Computed values

(100)-oriented Al3As2Sb surface (space group Pmn2_1), thickness t = 12.4 Å | GGA-PBEsol | specific surface energy: 0.69 J/m^2
KRbSe2O8F2 (space group P1) | GGA-PBEsol | calculated density: 3.153 g/cm³ | avg. NN distance rNN: 1.753 angstrom | lattice parameter a: 5.542 angstrom | cell parameter along the b axis: 6.008 angstrom | c-axis lattice parameter: 7.671 angstrom | mean nearest-neighbour (NN) distance of rubidium for a coordination number of 9: 3.009 angstrom
C11b Cr2Al (space group I4/mmm), vanadium atom occupying a Cr lattice site, substituted fraction x = 1/18 | PET-OMat-S (machine-learned potential) | substitution energy: -0.08 eV
Fe2Co3Pd2 (space group C2/m) | PET-OMat-S (machine-learned potential) | elastic-constant Debye temperature TD: 314.9 K
MgPtSi (space group Pnma) | r²SCAN | DOS near EF (about ±0.4 eV): 0.285 states/eV per atom
intermetallic Hf2MoFe3 (space group R-3m) | HSE (remark: not the ground state) | DOS near EF (about ±0.4 eV): 0.417 states/eV per atom | spin polarization near EF: 31.83 % | largest atomic spin magnetic moment: 2.916 μ_B
Cd6Te5Se (space group Cm) | PET-OMat-S (machine-learned potential) | ΔHf: -0.48 eV/atom
HoTlS2 (holmium thallium sulfide) (space group R-3m) | PBEsol+U (remark: not the ground state) | DOS near EF (about ±0.2 eV): 1.125 states/eV per atom | average vF: 1.223 10⁵ m/s | spin polarization near EF: -86.71 % | largest atomic spin magnetic moment: 3.662 μ_B
intermetallic HfFePtAl (space group F-43m) | GGA-PBEsol | lowest optical-branch frequency at the BZ center (negative for an imaginary mode): 155.6 1/cm
(100)-oriented intermetallic Ti6CoCu surface (space group I4/mmm), thickness t = 8.4 Å | HSE (remark: doubtful: it includes the strain energy of another functional's geometry) | specific surface energy: 1.92 J/m^2
Zr3Ge3N8 (space group Imm2) | DD-r2SCANH | calculated maximum bandgap in the neighbourhood of the Fermi energy: 1.896 eV | calculated gap between the highest occupied and lowest unoccupied levels: 1.896 eV
ZrTi3O8 (zirconium titanium oxide) (space group Cm) | HSE | V/N: 12.5 Å³ per atom
Hf3Ti3CoSb2 (space group P-62m) | GGA-PBEsol | DOS near EF (about ±0.4 eV): 0.844 states/eV per atom | isotropic shear modulus μ (Hill approximation): 69.46 GPa | Hill-averaged Young's modulus: 177.3 GPa | C11: 231.0 GPa | C12: 106.5 GPa | C13: 81.07 GPa
HfZr2NbN4 (hafnium zirconium niobium nitride) (space group R3m), (11-20) surface, thickness t = 7.9 Å | r²SCAN | DOS near EF (about ±0.2 eV): 0.416 states/eV per atom
intermetallic CoRu5Ni6Cu3 (space group P31m) | GGA-PBEsol | ΔHf: 0.09 eV/atom
Zr3CuAl3Ge2 (zirconium copper aluminum germanide) (space group P-62m) | DFT-LDA | DOS near EF (about ±0.4 eV): 0.382 states/eV per atom
HfVO4, (001) film, about 10 Å thick ({110} on the underlying tetragonal axes) | r²SCAN | magnetization M: 0.17 μ_B/atom
(110)-oriented intermetallic Sr2AgGa surface (space group P4/mmm), thickness t = 10.8 Å | PET-OMat-S (machine-learned potential) | specific surface energy: 0.37 J/m^2
GaBSb2 (space group R3m) | r2SCAN+rVV10 | DOS near EF (about ±0.4 eV): 0.063 states/eV per atom
intermetallic Sr2Rh, (111) slab, approximately 8 Å thick, with Ca on the outermost Sr sites | GGA-PBEsol | E_vac − EF: 2.70 eV
Cr2Ag2SbS6 (space group C2/m) | HSE | calculated VBM–CBM gap: 0.65 eV
scheelite CaWO4, Rh atom occupying a W lattice site (Rh_W), x_Rh = 25% | HSE | calculated gap between the highest occupied and lowest unoccupied levels: 1.759 eV | total spin moment ms of the cell: 1 μ_B | largest atomic spin magnetic moment: 0.398 μ_B
SrPtAs (strontium platinum arsenide), (11-20) slab, ≈11-Å-thick layer, indices in the ordered crystal's lattice basis | HSE | DOS near EF (about ±0.2 eV): 0.286 states/eV per atom
(11-20)-oriented Mg2STe surface (space group R3m), thickness t = 8.5 Å | r2SCAN+D4+SOC (remark: doubtful: it includes the strain energy of another functional's geometry) | specific surface energy: 0.45 J/m^2